Computed values

Crystal	Case	Functional	Result
aqueous [Pt(C2HO4)(H2O)3]⁺ ion	square planar, singlet, ligand bound by 1 carboxyl O, protonated at carboxyl O; ligand, in any protonation state: oxalate	B3LYP-D4/C-PCM with no outer waters	bond length r(Pt–O) to the ligand's carboxyl group 2.009 Å; shortest Pt–O(water) distance 2.037 Å; longest Pt–OH2 bond length 2.057 Å
[Pt(C2H4NO2)(OH)3(H2O)]⁰(aq)	octahedral, singlet, ligand bound by 1 amine N and 1 carboxyl O; ligand, in any protonation state: glycinate	B3LYP-D4/C-PCM with no outer waters	bond length r(Pt–O) to the ligand's carboxyl group 2.048 Å; Pt–N(amine) bond length 2.075 Å; shortest Pt–O(hydroxo) bond distance 1.963 Å; d_max(Pt–OH) 1.995 Å; Pt–OH2 bond length 2.109 Å